First-principles data

## Mn3CoFe2 (No. 10), constrained to the Fe2CoPt3 lattice
PBEsol+DMFT results
computed energy band gap: 0.00 eV

## AgCu2Sn4 (R-3m)
r²SCAN results
a-axis length: 4.367 Å
lattice parameter c: 27.16 Å
volumetric mass density: 7.884 g/cm³
average nearest-neighbor distance: 2.712 Å

## Au3AgGe (No. 15)
GGA-PBEsol results
ΔHf: 0.00 eV atom⁻¹

## alpha-Ta2C, shear strain of +1.12% between the [1-100] and [0001] directions
LDA results
remark: doubtful
avg. Fermi velocity vF: 3.993 10⁵ m/s

## Sc2CrNi9 (P4/mmm), +1% uniaxial strain along [001]
PET-OMat-S (machine-learned potential) results
energy relative to the unstrained structure: 0.519 meV atom⁻¹
applied uniaxial stress (σ > 0 for tension): 1.426 GPa

## C6H4Br2O2S (Pc), +1% biaxial strain in the (001) plane
rVV10 results
computed energy band gap: 2.64 eV

## BiAm (No. 166)
r²SCAN results
net spin moment: 0.00 μB/atom

## Zr2HfSTe5 (No. 8)
HSE06+D3(BJ) results
computed energy band gap: 0.00 eV